Computed values

At the GGA-PBE level, rhombohedral BaTiO3 ([0001] axis strained uniaxially by +1%) shows a calculated smallest direct gap of 3.133 eV. In experiments on unstrained BaTiO3 (P4mm), the smallest direct gap is 3.05 eV (298 K, optical absorption).
According to GGA-PBE, CsCl-type CsAu ([110] axis strained uniaxially by -2%) has an energy relative to the unstrained cell of 0.831 meV/atom and a uniaxial stress, positive in tension of -0.321 GPa.
At the GGA-PBE level, Ge1 Pd1 Pt1 Si1 in Pm (at 2.5 gigapascals) shows a volume of 15.7 Å³/atom.
According to GFN1-xTB (tight binding), As1 B6 N5 in P-6m2 (remark: doubtful: it relaxed to a cell whose proportions differ from the given one's by over 8%; without LO-TO splitting) has a highest zone-center phonon frequency of 2112 cm-1.
According to WC, gamma′-Co4N (lattice fixed to that of Mn4N) has a net magnetic moment of 1.23 μB/atom.
At the GGA-PBE level, Al2 As1 Ga4 P5 in Cm shows a mean electron effective mass of 0.16 m_e.
At the HSE06@PBE level, orthorhombic SrF2 shows a calculated smallest direct gap of 9.529 eV.
At the GGA-PBEsol level, Hf1 O8 Si2 Sn1 in Immm shows a bulk modulus of 249 GPa.